Computed values

DFT (PBEsol) gives Zr6NbBi in Amm2 a transverse wave speed cT in a polycrystalline solid of 1.768 km s⁻¹ and a θD from elastic constants of 213.2 K.
SevenNet-0 (machine-learned potential) predicts that Ba8Zn3HgAs2P6 in P1, #1 has a transverse wave speed cT in a polycrystalline solid of 1.680 km s⁻¹ and a θD from elastic constants of 176.3 K.
PET-MAD-S 1.6 (machine-learned potential) predicts that BaSrCa2Te8 in P422, #89 has a transverse wave speed cT in a polycrystalline solid of 1.946 km s⁻¹ and a θD from elastic constants of 198.2 K.
DFT (PBEsol) gives Fe3Al2Si in P6_3/mmc, #194 a transverse wave speed cT in a polycrystalline solid of 4.056 km s⁻¹ and a θD from elastic constants of 588.2 K.
MACE-MPA-0 (machine-learned potential) gives BaSrCuAsO in Pm, #6 a transverse wave speed cT in a polycrystalline solid of 2.324 km s⁻¹ and a θD from elastic constants of 270.1 K.
EAM (force field) gives Ti2MoWCo6Pt6 in I-42m, #121 a transverse wave speed cT in a polycrystalline solid of 2.057 km s⁻¹ and a θD from elastic constants of 286.8 K.
HSE06 hybrid DFT predicts that BaAgHgGa3 in P6_3/mmc, #194 has a transverse wave speed cT in a polycrystalline solid of 1.811 km s⁻¹ and a θD from elastic constants of 211.5 K.
DFT (PBEsol) predicts that VW3Pd2 in P4mm, #99 has a transverse wave speed cT in a polycrystalline solid of 2.075 km s⁻¹ and a θD from elastic constants of 284.0 K.
PET-OMat-S (machine-learned potential) gives Ba2MoWO6 in Fm-3m, #225 a transverse wave speed cT in a polycrystalline solid of 2.422 km s⁻¹ and a θD from elastic constants of 332.6 K.
PET-OMat-S (machine-learned potential) predicts that NbVCrCo in I4/mmm, #139 has a transverse wave speed cT in a polycrystalline solid of 2.700 km s⁻¹ and a θD from elastic constants of 380.2 K.
PET-OMat-S (machine-learned potential) predicts that Hf4Pt4Zn3Cd in P-1, #2 has a transverse wave speed cT in a polycrystalline solid of 1.988 km s⁻¹ and a θD from elastic constants of 254.6 K.
r2SCAN meta-GGA predicts that Sr6N2BiSb in Fm-3m, #225 has a transverse wave speed cT in a polycrystalline solid of 2.807 km s⁻¹ and a θD from elastic constants of 301.9 K.